rhombohedral ordered InAs0.4Sb0.6 [R-3m] was studied in MACE-MPA-0 (machine-learned potential), where its volume equals 27 Å³ per atom.

hexagonal Ag5Se(10-10) surface [P-62m] (slab thickness = 8.7 Å) was studied in rMS-RPBEl, where its work function equals 4.0 eV.

Within PBEsol+DMFT, tetragonal Fe2Si(101) surface [P4/mmm] (slab thickness = 10.5 Å) is found to have a calculated band gap of 0.0 eV.

Within r²SCAN-L, neutral Mo on the Te site (Mo_Te) (site 2 of 4) in hexagonal W2TiMoTe8 [P-6m2] (36-atom cell, chemical potentials of the pure elements) (remark: doubtful: it includes the strain energy of another functional's geometry) is found to have a formation energy of 3.5 eV.

tetragonal WPtAu [P4/nmm] was studied in GGA-PBEsol, where its density of states within about 0.2 eV of the Fermi level equals 0.433 states/eV per atom.

A neutral In monovacancy (V_In) (site 3 of 3) in tetragonal Au2In3Sn [P-4m2] (simulation box of 24 atoms) was studied in r²SCAN+rVV10, where its density of states within about 0.4 eV of the Fermi level equals 0.328 states/eV per atom.

Within HISS+SOC, a slab model of the (001) surface of LaAuIn (~12 Å thick, indexed on the ordered crystal's axes, outermost La replaced by Ca) is found to have a work function of 3.1 eV.

Fe-site Ge (Ge_Fe) in L12-ordered Fe3Pt (on 1 of 24 sublattice sites) was studied in r²SCAN (remark: doubtful: the cells may differ in a second way, such as a distortion that only some of them made, so their differences needn't come from the stated change), where its substitution energy equals -0.4 eV.

Co-site Ru (Ru_Co) in tetragonal Fe3Co4Al [P4/mmm] (on 1 of 16 sublattice sites) was studied in r²SCAN, where its density of states within about 0.4 eV of the Fermi level equals 0.259 states/eV per atom, its spin polarisation near the Fermi level equals 25.86 % and its largest spin moment on one atom equals 3.014 μB.

Nb-site Cd (Cd_Nb) (3-fold site) in Nb4AlC3 MAX phase (4.17% Cd-doped) was studied in HSE, where its density of states within about 0.4 eV of the Fermi level equals 0.216 states/eV per atom.

A neutral Ti monovacancy (V_Ti) in tetragonal TiIr2Cu [P4/mmm] (simulation box of 32 atoms) was studied in HSEsol, where its density of states within about 0.4 eV of the Fermi level equals 0.670 states/eV per atom.

tetragonal Ca2BeN2 [I4/mmm] was studied in HSE, where its calculated smallest direct gap equals 2.074 eV.

Within SevenNet-l3i5 (machine-learned potential), Fe-site Sb (Sb_Fe) (next to 8 Fe) in cubic Fe11Si5 [Pm-3m] (on 1 of 22 sublattice sites) is found to have a substitution energy of 1.6 eV.

Within GGA-PBEsol, rhombohedral La2AsBi(11-20) surface [R-3m] (slab thickness = 8.9 Å) is found to have a calculated band gap of 0.0 eV.

Within vdW-DF2, orthorhombic ordered MnBr0.5I2.5 [Amm2] is found to have a magnetic moment of 1.0 μB per atom.

Zr2Pt2AlBi [I-42d] was studied in WC (remark: doubtful: it includes the strain energy of another functional's geometry), where its formation energy equals -0.9 eV per atom.